crystal	case	method	remark	Hirshfeld atomic spin moment, Sn [μ_B]	total magnetic moment [μ_B]
Sn single atom on freestanding 1H-MoS$_2$ (monolayer) with a 21.8° tilt grain boundary of 5-7 dislocation cores and S-S bonds	at its final position after adsorption	r2SCAN+rVV10	the spin state depends on the k-mesh	0.00	2